Compound	Symmetry	Theory	Total magnetic moment per atom [Bohr magnetons per atom]
LaFe6Ni2TlSb24	R-3	r²SCAN	0.00
NaInSb2	P-421m	r²SCAN	0.00
LiMgAlO3	Imm2	r²SCAN	0.00
Bi2ZnO4	P4/ncc	r²SCANh	0.00
K2LiAsO4	P21	r²SCAN	0.00
RhSbSe	Pca21	r²SCAN	0.00
LiY6Al3Se14	P3	r²SCAN+rVV10	0.00
In3Te2S	Imm2	r²SCAN	0.00